DFT results

| Formula | Symmetry | expt. | Functional | Remark | Result |
|---|---|---|---|---|---|
| MnSn2(BO3)2 | C2/m, No. 12 | - | r2SCAN+U+rVV10 | - | max. phonon frequency 1389 cm^-1; highest zone-centre LO frequency 1389 cm^-1; average phonon wavenumber 456 cm^-1; first-moment Debye temperature 875 K; largest gap in the phonon spectrum 226 cm^-1; zero-point energy (ZPE) 84.8 meV atom⁻¹ |
| MgGaAlTe2Se2 | P1, No. 1 | - | r2SCAN+rVV10 | - | max. phonon frequency 368 cm^-1; highest zone-centre LO frequency 368 cm^-1; average phonon wavenumber 170 cm^-1; first-moment Debye temperature 326 K; largest gap in the phonon spectrum 33 cm^-1; zero-point energy (ZPE) 31.6 meV atom⁻¹ |
| Ho2HfS5 | Pnma | - | r2SCAN | - | max. phonon frequency 371 cm^-1; highest zone-centre LO frequency 371 cm^-1; average phonon wavenumber 200 cm^-1; first-moment Debye temperature 383 K; largest gap in the phonon spectrum 0 cm^-1; zero-point energy (ZPE) 37.2 meV atom⁻¹ |
| ordered Cd0.5Zn0.5Se0.5S0.5 | P3m1, No. 156 | - | r2SCAN | - | max. phonon frequency 305 cm^-1; highest zone-centre LO frequency 305 cm^-1; average phonon wavenumber 159 cm^-1; first-moment Debye temperature 304 K; largest gap in the phonon spectrum 19 cm^-1; zero-point energy (ZPE) 29.5 meV atom⁻¹ |
| SrHf4(AsO4)6 | R-3, No. 148 | - | r2SCAN | - | max. phonon frequency 1034 cm^-1; highest zone-centre LO frequency 1034 cm^-1; average phonon wavenumber 397 cm^-1; first-moment Debye temperature 762 K; largest gap in the phonon spectrum 294 cm^-1; zero-point energy (ZPE) 73.8 meV atom⁻¹ |
| MoC4O4F6 | P-1 | - | r2SCAN+U+rVV10 | - | max. phonon frequency 1688 cm^-1; highest zone-centre LO frequency 1688 cm^-1; average phonon wavenumber 573 cm^-1; first-moment Debye temperature 1099 K; largest gap in the phonon spectrum 228 cm^-1; zero-point energy (ZPE) 106.5 meV atom⁻¹ |
| HfAu | P4/nmm, No. 129 | - | r2SCAN | - | max. phonon frequency 165 cm^-1; average phonon wavenumber 109 cm^-1; first-moment Debye temperature 210 K; largest gap in the phonon spectrum 0 cm^-1; zero-point energy (ZPE) 20.3 meV atom⁻¹; cv at 298 K 0.130 J/g·K |
| CaLa2S2F4 | I4/mmm, No. 139 | - | r2SCAN | - | max. phonon frequency 425 cm^-1; highest zone-centre LO frequency 424 cm^-1; average phonon wavenumber 214 cm^-1; first-moment Debye temperature 410 K; largest gap in the phonon spectrum 0 cm^-1; zero-point energy (ZPE) 39.7 meV atom⁻¹ |
| wolframite-type NiMoO4 | P2/c | - | r2SCAN+U | - | max. phonon frequency 888 cm^-1; highest zone-centre LO frequency 876 cm^-1 |
| La6MnGe2S14 | P3, No. 143 | - | r2SCAN | - | max. phonon frequency 434 cm^-1; highest zone-centre LO frequency 434 cm^-1; average phonon wavenumber 191 cm^-1; first-moment Debye temperature 366 K; largest gap in the phonon spectrum 58 cm^-1; zero-point energy (ZPE) 35.5 meV atom⁻¹ |
| Ga2GeO5 | Pnnm, No. 58 | - | r2SCAN | - | max. phonon frequency 948 cm^-1; average phonon wavenumber 406 cm^-1; first-moment Debye temperature 778 K; largest gap in the phonon spectrum 69 cm^-1; zero-point energy (ZPE) 75.5 meV atom⁻¹; cv at 298 K 0.491 J/g·K |
| La2N2Se | C2/c, No. 15 | - | r2SCAN | - | max. phonon frequency 1047 cm^-1; average phonon wavenumber 260 cm^-1; first-moment Debye temperature 498 K; largest gap in the phonon spectrum 513 cm^-1; zero-point energy (ZPE) 48.3 meV atom⁻¹; cv at 298 K 0.277 J/g·K |
| Ca6InO8 | Fm-3m, No. 225 | - | r2SCAN | may be too low, without LO-TO splitting | max. phonon frequency 484 cm^-1 |
| Y2MnSnO6 | R3, No. 146 | - | r2SCAN+U | - | max. phonon frequency 629 cm^-1; highest zone-centre LO frequency 626 cm^-1; average phonon wavenumber 322 cm^-1; first-moment Debye temperature 619 K; largest gap in the phonon spectrum 10 cm^-1; zero-point energy (ZPE) 60.0 meV atom⁻¹ |
| α-CaZn2(PO4)2 | - | - | r2SCAN | - | max. phonon frequency 1195 cm^-1; highest zone-centre LO frequency 1195 cm^-1; average phonon wavenumber 457 cm^-1; first-moment Debye temperature 877 K; largest gap in the phonon spectrum 260 cm^-1; zero-point energy (ZPE) 85.0 meV atom⁻¹ |
| GeP2S6 | R3, No. 146 | - | r2SCAN+rVV10 | - | max. phonon frequency 591 cm^-1; highest zone-centre LO frequency 587 cm^-1; average phonon wavenumber 271 cm^-1; first-moment Debye temperature 520 K; largest gap in the phonon spectrum 95 cm^-1; zero-point energy (ZPE) 50.4 meV atom⁻¹ |
| olivine-type LiMgAsO4 | - | - | r2SCAN | - | max. phonon frequency 923 cm^-1; highest zone-centre LO frequency 923 cm^-1; average phonon wavenumber 407 cm^-1; first-moment Debye temperature 781 K; largest gap in the phonon spectrum 200 cm^-1; zero-point energy (ZPE) 75.7 meV atom⁻¹ |
| VPt8 | I4/mmm, No. 139 | - | r2SCAN | - | max. phonon frequency 215 cm^-1; average phonon wavenumber 129 cm^-1; first-moment Debye temperature 247 K; largest gap in the phonon spectrum 0 cm^-1; zero-point energy (ZPE) 23.9 meV atom⁻¹; cv at 298 K 0.134 J/g·K |
| MgZn2TeO6 | C2/c, No. 15 | - | r2SCAN | - | max. phonon frequency 783 cm^-1; highest zone-centre LO frequency 783 cm^-1; average phonon wavenumber 382 cm^-1; first-moment Debye temperature 732 K; largest gap in the phonon spectrum 7 cm^-1; zero-point energy (ZPE) 71.0 meV atom⁻¹ |
| Sr2NI | R-3m, No. 166 | - | r2SCAN+rVV10 | - | max. phonon frequency 422 cm^-1; highest zone-centre LO frequency 422 cm^-1; average phonon wavenumber 158 cm^-1; first-moment Debye temperature 304 K; largest gap in the phonon spectrum 36 cm^-1; zero-point energy (ZPE) 29.5 meV atom⁻¹ |
| scheelite-type SmVO4 | - | - | r2SCAN | - | max. phonon frequency 920 cm^-1; highest zone-centre LO frequency 920 cm^-1; average phonon wavenumber 381 cm^-1; first-moment Debye temperature 731 K; largest gap in the phonon spectrum 248 cm^-1; zero-point energy (ZPE) 70.9 meV atom⁻¹ |
| CaMgPt | Pnma, No. 62 | - | r2SCAN | - | max. phonon frequency 281 cm^-1; average phonon wavenumber 158 cm^-1; first-moment Debye temperature 303 K; largest gap in the phonon spectrum 33 cm^-1; zero-point energy (ZPE) 29.3 meV atom⁻¹; cv at 298 K 0.272 J/g·K |
| rock-salt BaSe | Fm-3m, No. 225 | zone-centre LO phonon = 156 cm⁻¹ | r2SCAN+rVV10 | - | max. phonon frequency 175 cm^-1; highest zone-centre LO frequency 175 cm^-1; average phonon wavenumber 98 cm^-1; first-moment Debye temperature 189 K; largest gap in the phonon spectrum 0 cm^-1; zero-point energy (ZPE) 18.3 meV atom⁻¹ |
| BaMg2Sb2 | I4/mmm, No. 139 | - | r2SCAN+rVV10 | - | max. phonon frequency 309 cm^-1; highest zone-centre LO frequency 276 cm^-1; average phonon wavenumber 141 cm^-1; first-moment Debye temperature 270 K; largest gap in the phonon spectrum 49 cm^-1; zero-point energy (ZPE) 26.1 meV atom⁻¹ |